Computed values

PtIn2 (I4/mcm), (101) surface, 10.6 Å film | HSEsol+SOC | E_vac − EF 4.42 eV
MgPb₂Sn₂Se₅ (No. 44) | DFT-r2SCAN | calculated widest band gap in the vicinity of the Fermi level 0.273 eV | calculated E_LUMO − E_HOMO 0.273 eV